1. Al<sub>7</sub>ScN<sub>8</sub> in Cm, sodium atom occupying an aluminum lattice site, ordered compound, not a random alloy, Wyckoff site 2a, 4 × N at d<sub>avg</sub> = 1.91 Å: DD-RSH-CAM (remark: this charge state isn't settled) nearest-neighbor Na-N distance (charge state +4) 2.20 angstrom, distance of the Na atom from the lattice site, charge +4 2.01 angstrom, nearest-neighbor Na-N distance (charge state -1) 2.18 angstrom, distance of the Na atom from the lattice site, charge -1 0.12 angstrom, nearest-neighbor Na-N distance (charge state -2) 2.19 angstrom, distance of the Na atom from the lattice site, charge -2 0.05 angstrom
2. Na adatom on a freestanding h-BN monolayer: HSE06 (remark: lacks dispersion, which matters here; such sites, shapes and spins missed their lab check) Na–N bond length to the nearest neighbor (q = 0) 4.31 angstrom, net atomic charge of Na from Bader analysis, charge state 0 0.05 e